Simulation summary

crystal  system  theory  remark  result
F at the fcc Rh Σ7 (321)[-111] symmetric tilt GB  one solute atom per 0.81 nm²  RPBE  only its sign in r2SCAN was checked against measurements  Rice-Wang strengthening energy per solute atom (positive = strengthening, negative = embrittling), solute in its most stable site on either fracture surface -2.97 eV
W substituting for Si at the Σ11 (113)[1-10] symmetric tilt grain boundary in fluorite CoSi2  one solute atom per 0.94 nm²  RPBE  not checked against measurements; the fracture surfaces are metastable  Rice-Wang strengthening energy per solute atom (positive = strengthening, negative = embrittling), solute in its most stable site on either fracture surface -0.32 eV
Nb at the bcc Mo Σ3(110) twist grain boundary  one solute atom per 0.84 nm²  r²SCAN  only its sign was checked against measurements  Rice-Wang strengthening energy per solute atom (positive = strengthening, negative = embrittling), solute in its most stable site on either fracture surface -0.24 eV; segregation-induced change in ideal work of fracture per unit area, solute at its most stable site on either fracture surface -0.05 J/m2
interstitial N at the metastable form of the coincidence interface of Al-terminated θ-CuAl2(001) with Ta-terminated WC-type TaN(0001)  one solute atom per 1.08 nm², matched at 3:15 surface cells, rotated by 15°, TaN strained by 0.1% and -3.7%  r²SCAN  this method missed its lab check; an idealized interface, with no sites tried inside the TaN; the clean interface may be only metastable; the host has moments that may be an artifact; the conductor would break within itself first; the fracture surfaces are metastable  Rice-Wang change in work of separation per solute atom, solute on the TaN fracture surface (negative if embrittling) -0.93 eV; areal change in work of separation caused by the solute (negative if embrittling), solute on the TaN fracture surface -0.14 J/m2